{"compound": "Ca3FeN3", "space_group": "Cmcm", "method": "PET-OMat-S (machine-learned potential)", "remark": "without LO-TO splitting", "highest Γ-point phonon frequency [1/cm]": 650}
{"compound": "BaCuGa2", "space_group": "Cmcm", "method": "r²SCAN", "remark": "without LO-TO splitting", "highest Γ-point phonon frequency [1/cm]": 209}
{"compound": "Ga4GeSb2Te", "space_group": "I-42m", "method": "MACE-MPA-0 (machine-learned potential)", "remark": "without LO-TO splitting", "highest Γ-point phonon frequency [1/cm]": 247}
{"compound": "IrNi4", "space_group": "I4/m", "method": "PET-OMat-S (machine-learned potential)", "remark": "without LO-TO splitting", "highest Γ-point phonon frequency [1/cm]": 254}